First-principles data

[LDA] N3P3Rb2 (Fmmm) (remark: doubtful: it relaxed to a cell whose proportions differ from the given one's by over 8%): highest phonon frequency at q = 0 for the cell used in the calculation = 1387 cm⁻¹, ΔH_mix relative to RbN3 (I4/mcm) and RbP3 (I4/mcm) = 104.4 meV atom⁻¹